Calculations on a complex of Al incorporated on the Ga sublattice and H in an interstitial position (Al_Ga–H_i) in α-gallium nitride with DFT-HSE06 (remark: shallow levels aren't counted) yield a highest stable charge state of 1 e and a lowest stable charge state of -1 e.
With DFT-r2SCAN, we obtain for the (100) Al3Ru4B2 surface (space group No. 123) (terminated by Ru2Al over Al and, on the other side, terminated by Al over 2 B) an average surface energy of 2.41 J/m2 and an azimuthally averaged mean surface stress (tensile > 0) of 0.6 N/m.
Calculations on the (110) VTiF6 surface (space group No. 225) (terminated by 2 F over TiVF2, from the bulk band edges) with r2SCAN+U yield a conduction band minimum below the vacuum level of 4.70 eV.
Calculations on the (010) surface of B-type AlP3O9 (space group P21/c) (ending in O over PO3, from the bulk band edges) with DFT-r2SCAN yield an ionization energy of 9.73 eV.
With DFT-r2SCAN, we obtain for Mn in dilute solid solution in Ir3Se8 (space group No. 148) (remark: it replaces Ir; with a chemical potential of -1.3 eV for the replaced atom) a solution energy relative to the elemental solute of -1.83 eV.
Calculations on the (111) surface of L12 FePd3 (space group Pm-3m) (ending in FePd3 over FePd3) with DFT-r2SCAN yield a surface energy γ of 1.62 J/m2.
Calculations on the (001) surface plane of GdSi (gadolinium monosilicide) (space group No. 62) (terminated by GdSi over GdSi) with DFT-r2SCAN yield a mean tensile surface stress (τ_11 + τ_22)/2 of 0.4 N/m.
Calculations on a tellurium divacancy (VTe–VTe) in sphalerite-type cadmium telluride with DFT-HSE06 yield a (4+/2+) CTL above the VBM of 0.36 eV, a (4+/2+) CTL below the CBM of 1.15 eV, a (2+/0) CTL above the VBM of 1.11 eV and a (2+/0) CTL below the CBM of 0.41 eV.
With DFT-r2SCAN, we obtain for a neutral Y vacancy in YNiIn2 (space group Cmcm) (Y-rich) a ΔE_f without atomic relaxation of 3.16 eV and a ΔM_net of 0.0 μB.
With DFT-HSE06, we obtain for Ni incorporated on the Cu sublattice (NiCu) in chalcopyrite copper gallium telluride (space group No. 122) a (0/−) CTL above the VBM of 1.35 eV and a (0/−) CTL below the CBM of 0.04 eV.
With r2SCAN+rVV10 with HSE06 band edges, we obtain for K incorporated on the Mo sublattice (KMo) in 2H-molybdenum disulfide (remark: further charges may be stable) a (0/−) CTL above the VBM of 0.39 eV, a (0/−) CTL below the CBM of 1.08 eV, a (−/2−) CTL above the VBM of 0.68 eV, a (−/2−) CTL below the CBM of 0.80 eV, a (2−/3−) CTL above the VBM of 1.40 eV and a (2−/3−) CTL below the CBM of 0.07 eV.
Calculations on the (001) surface of Ca2PdZn2 (space group Immm) (ending in Ca over PdZn2) with DFT-r2SCAN yield an electron work function of 2.19 eV.
With r2SCAN with HSE06 band edges, we obtain for vanadium incorporated on the Ge sublattice in ordered Ge0.25Si0.75O2 (space group No. 154) a zero-phonon energy for electron capture at a centre of charge +1 of 3.59 eV, a relaxation energy E_rel (electron capture, initial charge +1) of 1.06 eV, an average phonon energy ⟨ħω⟩ for electron trapping at a defect of charge +1 of 120 meV, a lower limit on the Huang–Rhys factor for electron capture by a center of charge +1 of 8.9, a classical barrier for nonradiative electron capture in the +1 charge state of 1.51 eV and a peak emission energy E_em for electron capture at charge +1 (if radiative) of 2.53 eV.
Calculations on Fe on Cu's site in BaYCuTe2Se (space group Cmcm) (in the growth that favours it most) with r2SCAN+rVV10 with HSE06 band edges yield a ΔH_f (E_F = E_VBM + E_g/2) of 0.62 eV.
With DFT-r2SCAN, we obtain for the (101) Na2KBN2 surface (space group No. 139) (terminated by half a layer of K over Na) a surface energy γ of 0.54 J/m2.
Calculations on the Ti vacancy (VTi) in TiScSbO6 (space group No. 163) with r2SCAN with HSE06 band edges yield a (+/−) CTL above the VBM of 1.50 eV, a (+/−) CTL below the CBM of 2.94 eV, a (−/2−) CTL above the VBM of 1.54 eV, a (−/2−) CTL below the CBM of 2.90 eV, a (2−/4−) CTL above the VBM of 2.02 eV and a (2−/4−) CTL below the CBM of 2.42 eV.
Calculations on a complex of Li incorporated on the Zn sublattice and S incorporated on the O sublattice (LiZn–SO) in B4 zinc oxide with DFT-HSE06 (remark: Li_Zn–S_O(+3) has rearranged away from the named sites; Li_Zn–S_O(+3) may not be converged) yield a (3+/+) CTL above the VBM of 0.58 eV and a (3+/+) CTL below the CBM of 1.95 eV.
Calculations on a randomly mixed alloy of Ge0.875Pb0.125Se (space group No. 62) with r2SCAN+rVV10 yield a ⟨d_NN(Ge–Se)⟩ of 2.56 Å and a ⟨d_NN(Pb–Se)⟩ of 2.87 Å.
With DFT-r2SCAN, we obtain for the (110) surface of Zn2GeSiP4 (space group I-4) (ending in ZnGeP2 over ZnSiP2 and, on the other side, ending in ZnSiP2 over ZnGeP2) an average surface energy of 0.93 J/m2, an energy separation of unfilled surface states below the conduction-band bottom of 0.51 eV and an azimuthally averaged mean surface stress (tensile > 0) of 0.7 N/m.
With DFT-r2SCAN, we obtain for the (101) K2HgCl4·H2O surface (space group No. 55) (terminated by K over KH) an outward relaxation of surface K atoms relative to the slab center of -0.21 Å.
With DFT-r2SCAN, we obtain for the (110) Bi4Ba3O12 surface (space group No. 229) (terminated by half a layer of Ba2Bi2 over O) a surface energy γ of 1.18 J/m2.
Calculations on a randomly mixed alloy of Pt0.75Pd0.25S (space group No. 84) with DFT-r2SCAN yield a heat of mixing of -2.3 meV/atom, a mixing enthalpy interaction parameter of -0.024 eV per shared site, a crystal density of 9.86 g/cm3 and a volume expansion relative to Vegard's rule of 0.1 %.
Calculations on the (001) V2P5O16 surface (space group No. 13) (terminated by O over PO) with DFT-r2SCAN yield an electron work function of 7.43 eV.
With DFT-HSE06, we obtain for a complex of As incorporated on the Si sublattice and Zr incorporated on the Si sublattice (AsSi–ZrSi) in quartz (silica) (space group No. 154) a magnetic moment (q = +1) of 0 μB.